At the PBEsol on r2SCAN+rVV10 geometries level, a polar Pca2_1 ZrO2(001) slab between the Ti faces of two TiN(111) electrodes shorted together (8 cation planes thick, rock-salt TiN strained to fit the film, abrupt single-domain model, polarization counted from cubic fluorite, with 1/2 F added for each outermost cation at its top interface) (remark: not checked against measurements) shows an energy difference between the polarities (polarized up minus down) of -0.10 J/m².